First-principles data

Within rev-vdW-DF2, OsHCl$_{6}$ [#12] is found to have a volume of 22.5 Å³/atom.
A neutral Al vacancy defect (next to 1 Al, 2 As and 4 Sb) in Al$_{2}$AsSb [#8] (supercell of 32 atoms) was studied in r2SCAN meta-GGA, where its density of states within about 0.4 eV of the Fermi level equals 0.301 states/eV per atom.
The (100) surface of CsCdAs [P4/nmm] (13.8 Å film) was studied in DFT (PBEsol), where its ionization energy equals 2.89 eV.
Within r2SCAN meta-GGA, a neutral Ga antisite on the P site (next to 4 Ga) in Ga$_{4}$InP$_{4}$Sb [#44] (supercell of 30 atoms) (remark: doubtful: the moment doesn't fit the electron count, so bands are partly filled on this k-mesh) is found to have a calculated widest gap near the Fermi level of 0.584 eV and a calculated gap between filled and empty levels of 0.000 eV.